First-principles data

N₂H₄* → 2 NH₂* on F-precovered Rh(111) (11.9 F/nm²) (simulation cell of 1.01 nm² in the surface plane) was studied in harmonic transition-state theory on rev-vdW-DF2 (remark: this method missed its lab check on clean surfaces' barriers; the layer rearranges into a higher form than its reference, and a lower one may exist), where its log10 kb (s⁻¹ per site, unit coverages) at 300 °C equals 1.4.